HISS gives CsVF3 [Pm-3m] a magnetic moment of 0.00 μ_B/atom.

DFT-r2SCAN predicts that KSb3Zn4 [P4/mmm] has a mass density of 5.242 g cm⁻³, a mean NN distance of 2.834 angstrom, a lattice parameter along the a axis of 4.387 angstrom, a unit-cell parameter c of 10.96 angstrom and an average nearest-neighbor distance at the 9-coordinate Zn site of 2.985 angstrom.

DFT-PBEsol gives Cu2LaO2Te2Y [P4mm] an E_f of -1.88 eV/atom.

DFT-r2SCAN gives Mo4Nb2PtRh [Pmmm] a volume of 15.9 Å^3/atom.

MS0 gives Na2SbScTe4 [P2/m] a calculated band gap of 1.05 eV.

DFT-r2SCAN gives Br5ClCs2Li4 [I-42m] (+2.4% shear strain between [100] and [001]) an energy difference ΔE with respect to the unstrained lattice of 0.689 meV per atom and a stress in shear of 0.315 GPa.

PET-OMAD-S (machine-learned potential) gives Al4HgIn3Zn4 [I4mm] an E_f of 0.05 eV/atom.

RS-DDH gives BeH2 (beryllium hydride) [I-42d] a calculated band gap of 6.94 eV.